Sr4Ni3Sb (space group #25) | HISS+SOC | near-Fermi-level density of states (DOS, window half-width ≈ 0.2 eV): 0.319 states/eV per atom
Cs2LiNF6 (space group #225) | GGA-PBEsol | CBM effective mass: 1.81 m₀
ordered SnS0.625Se0.125Te0.25 (space group #10) | r²SCAN | V/N: 26.7 Å3/atom
ordered In0.75Ga0.25N (space group #166) | GGA-PBEsol | V/N: 11.8 Å3/atom
La6Bi3PSe2 (space group #12) | HSE12 | calculated bandgap energy: 0.00 eV
ordered Ba0.5Ca0.5Al2Se2Te2 (space group #21), +0.75% uniaxial strain along [010] | HSE | calculated minimum direct band gap: 3.308 eV
GaAl3P3Bi (space group #160) | MACE-MPA-0 (machine-learned potential) (remark: without LO-TO splitting) | maximum zone-center phonon frequency (no LO-TO splitting): 387 1/cm
MgHgMn2Te4 (space group R3m) | DFT-LDA (remark: not the ground state; doubtful: it includes the strain energy of another functional's geometry) | formation energy from the elements: 0.02 eV per atom
ordered Y3Sc0.5Al0.5N4 (space group #10) | WC (remark: doubtful: the gap is so narrow that the bands may be crossed or inverted) | calculated bandgap energy: 0.14 eV
CaCu4In (space group #216), +2% biaxial strain in the (110) plane | GGA-PBEsol | V/N: 15.6 Å3/atom
Y2Au4In3 (space group #164) | HSE (remark: doubtful: it includes the strain energy of another functional's geometry) | formation energy from the elements: -0.62 eV per atom
VMoB3 (space group #38), Amm2 order with 39% unlike pairs | HSE (remark: doubtful: it includes the strain energy of another functional's geometry) | formation energy from the elements: -0.64 eV per atom
Cd2SnCuO4 (space group #44) | r2SCAN+rVV10 | formation energy from the elements: -0.97 eV per atom
Pb2Mg5S4Se3 (space group #160) | HSEsol | calculated minimum direct band gap: 1.662 eV
NiIrGe2 (space group P21/m) | DFT-LDA | calculated bandgap energy: 0.00 eV
Co4Ga (space group #87), -2.4% biaxial strain in the (001) plane | MACE-MPA-0 (machine-learned potential) | energy difference ΔE with respect to the unstrained lattice: 9.815 meV per atom | average in-plane stress (tensile positive): -6.141 GPa